DFT results

compound  symmetry  system  method  remark  result  lab value
Al4ZnGa intermetallic  #123  -  HSE06  -  E_form 0.05 eV atom⁻¹  -
Rb2CdZnAs2  P-6m2  -  PET-MAD-S 1.6+D3(BJ) (machine-learned potential)  without LO-TO splitting  ω_max(Γ) 231 cm^-1  -
PH2F3  #63  at p = 0.5 GPa  PBEsol+D3  -  V/N 10.0 Å³ per atom  -
KPS  #11  -  PBE0  -  theoretical E_gap 1.86 eV  -
MoIr3 intermetallic  #194  (0001) in-plane biaxial strain of +1.5%  r²SCAN  -  unit cell dimension a 5.586 angstrom; unit cell dimension c 4.346 angstrom; mass density 19.02 g/cm³; average nearest-neighbor distance 2.705 angstrom; minimum first-shell distance around Ir 2.705 angstrom; longest Ir–neighbour distance in the first coordination sphere 2.796 angstrom  unstrained MoIr3 (MgCd3 type, P63/mmc): a = 5.487, c = 4.385 Å
Cu3Ni intermetallic  #194  fixed Cu3Al cell  HSE06  -  theoretical E_gap 0.00 eV  unstrained Cu0.75Ni0.25 (alloy, Fm-3m): band gap = 0 eV (metallic, no gap)
InAlSb2 (indium aluminum antimonide)  #160  -  HSEsol  -  theoretical E_gap 0.95 eV  -
Cs2Zn2AsSb  #187  -  GGA-PBEsol  -  V/N 32.8 Å³ per atom  -